{"formula": "BeCN2", "sg": "Pc", "xc": "r²SCAN", "ΔHf [eV atom⁻¹]": -0.59}
{"formula": "In2Si2O7", "sg": "C2/m", "xc": "AFQMC on cohesion (with the RPA's size correction)", "AFQMC cohesive energy [eV atom⁻¹]": 5.63, "relative correlation contribution to the cohesive energy [%]": 34}